Formula	Symmetry	System	Method	Remark	Result
tetragonal CoSn<sub>2</sub>	No. 140	-	OFR2	-	density of states within about 0.4 eV of the Fermi level 0.534 states/eV per atom
orthorhombic Zr<sub>3</sub>Ni<sub>4</sub>Sb<sub>2</sub>As<sub>2</sub>	No. 42	neutral interstitial lithium atom (Li<sub>i</sub>), simulation box of 33 atoms	HSE06	-	calculated widest gap near the Fermi level 0.713 eV; calculated gap between filled and empty levels 0.000 eV
orthorhombic SrSiO<sub>3</sub>(010) slab	No. 33	16.9-Å-thick slab	HSE06	-	surface energy 0.60 J/m²
trigonal FeCo<sub>3</sub>Pd<sub>2</sub>	No. 164	-	PBEsol	-	lowest optical phonon at the zone centre (negative if imaginary) -75.67 cm⁻¹
rhombohedral SrNiCu<sub>2</sub>(10-10) slab	No. 166	7.1-Å-thick slab	WC	-	density of states within about 0.2 eV of the Fermi level 0.613 states/eV per atom
tetragonal Co<sub>3</sub>Pt<sub>5</sub>	No. 123	-	MACE-MPA-0 (machine-learned potential)	-	shear modulus (Hill average) 101.6 GPa; Young's modulus (Hill average) 268.2 GPa; elastic constant C11 428.1 GPa; elastic constant C12 135.6 GPa; elastic constant C13 191.9 GPa; elastic constant C33 335.9 GPa
rhombohedral GeSi<sub>7</sub>	No. 166	-	MS2	-	density of states within about 0.4 eV of the Fermi level 0.449 states/eV per atom
NiAs-type IrSn	-	-	PET-OMAD-S (machine-learned potential)	-	formation energy -0.22 eV per atom
cubic Mg<sub>4</sub>AlNbO<sub>8</sub>	No. 216	neutral missing aluminum atom (V<sub>Al</sub>), simulation box of 56 atoms	RS-DDH	-	calculated widest gap near the Fermi level 2.633 eV; calculated gap between filled and empty levels 1.975 eV; net spin moment of the cell 3 μB; largest spin moment on one atom 0.644 μB
RhNi4	I4/m	(110) surface, 4.0 Å film	LDA	-	density of states within about 0.2 eV of the Fermi level 2.168 states/eV per atom; spin polarisation near the Fermi level -58.63 %; largest spin moment on one atom 0.830 μB
hexagonal BaAu<sub>5</sub>	No. 191	-	r2SCAN+rVV10	doubtful: it includes the strain energy of another functional's geometry	formation energy -0.34 eV per atom
orthorhombic InBi	No. 64	neutral indium interstitial (In<sub>i</sub>), simulation box of 32 atoms	r2SCAN	-	density of states within about 0.4 eV of the Fermi level 0.481 states/eV per atom
MnFe3Ni	I4mm	-	PBEsol	-	magnetic moment 1.67 μB per atom
monoclinic Tl<sub>2</sub>PbZrS<sub>4</sub>	No. 15	neutral zirconium-on-lead antisite (Zr<sub>Pb</sub>), relative to the pure elements, supercell of 32 atoms	PET-OMat-S (machine-learned potential)	-	formation energy -1.07 eV
NbW3SSe7	Pm	neutral W vacancy (site 3 of 3), 24-atom cell, from the pure elements	SevenNet-l3i5 (machine-learned potential)	doubtful: it includes the strain energy of another functional's geometry	formation energy 3.29 eV
orthorhombic Mg<sub>5</sub>Rh<sub>6</sub>Si(010) slab	No. 65	19.3-Å-thick slab	PBEsol	doubtful	density of states within about 0.2 eV of the Fermi level 0.533 states/eV per atom
tetragonal Au<sub>2</sub>AgIn(100) slab	No. 119	4.1-Å-thick slab	HSE06	doubtful	work function 4.15 eV
rhombohedral CdSnCl<sub>6</sub>(11-20) slab	No. 148	9.4-Å-thick slab	r2SCAN	-	surface energy 0.27 J/m²
trigonal Sc<sub>6</sub>Sn<sub>2</sub>O	No. 164	-	HSE06	-	calculated band gap 0.00 eV
Zr4Ag	I4/mmm	neutral C interstitial, 25-atom cell, Zr-rich	r2SCAN+SOC	-	formation energy -1.65 eV
triclinic Ti<sub>2</sub>Ta<sub>4</sub>Nb	No. 2	neutral tantalum-on-titanium antisite (Ta<sub>Ti</sub>), relative to the pure elements, supercell of 35 atoms	r2SCAN+SOC	doubtful: it includes the strain energy of another functional's geometry	formation energy 0.00 eV
double perovskite Ca<sub>2</sub>AlNbO<sub>6</sub>	-	neutral oxygen interstitial (O<sub>i</sub>), relative to the pure elements, supercell of 40 atoms	MACE-MPA-0+D3(BJ) (machine-learned potential)	-	formation energy 1.54 eV
monoclinic SrLaCuTe<sub>3</sub>	No. 11	-	PBEsol	-	lowest optical phonon at the zone centre (negative if imaginary) 21.45 cm⁻¹
trigonal Cd<sub>5</sub>HgS<sub>2</sub>Te<sub>4</sub>	No. 156	arsenic-for-tellurium substitution (As<sub>Te</sub>) (site 4 of 4), on 1 of 12 sublattice sites	r2SCAN	-	calculated widest gap near the Fermi level 0.263 eV; calculated gap between filled and empty levels 0.000 eV
trigonal HfZrCN	No. 156	sulfur-for-nitrogen substitution (S<sub>N</sub>) (site 1 of 3), on 1 of 9 sublattice sites	r2SCAN	-	lattice constant a 3.298 Å; lattice constant c 16.14 Å; mean distance from the doped site to its 6 nearest neighbours 2.525 Å; change in volume per atom 2.610 %
monoclinic Si<sub>2</sub>GeSn(100) slab	No. 10	slab thickness 20.0 Å, H-passivated	r2SCAN	-	calculated smallest direct gap 0.232 eV
triclinic Cd<sub>4</sub>Hg<sub>3</sub>SeTe<sub>6</sub>	No. 1	neutral missing tellurium atom (V<sub>Te</sub>) (site 1 of 6), simulation box of 28 atoms	evGW0@r2SCAN	-	calculated widest gap near the Fermi level 1.105 eV; calculated gap between filled and empty levels 1.105 eV
ZrSi2	C2/c	As substituting for Si (next to 2 Si and 6 Zr), 1 in 20	r2SCAN	-	lattice constant a 3.697 Å; lattice constant b 14.91 Å; lattice constant c 3.664 Å; mean distance from the doped site to its 8 nearest neighbours 2.744 Å; change in volume per atom 0.508 %
orthorhombic FeCo<sub>6</sub>Ni<sub>2</sub>(010) slab	No. 71	11.0-Å-thick slab	SevenNet-l3i5 (machine-learned potential)	-	surface energy 2.25 J/m²
Mg2Rh3Ge2	R-3m	neutral Mg-on-Ge antisite, 28-atom cell, from the pure elements	PBEsol	-	formation energy 0.82 eV
RuLaBa₂O₆	P1̄	point defect Br_O (site 3 of 3), 1/18 substitution	r2SCAN+rVV10	not the ground state	substitution energy 2.71 eV
orthorhombic Zr<sub>2</sub>Co<sub>2</sub>Sn(110) slab	No. 65	7.4-Å-thick slab	r2SCAN	-	mean distance to the nearest neighbour 2.525 Å; distance between the film's outermost nuclei 5.944 Å; shortest distance between two atoms 2.446 Å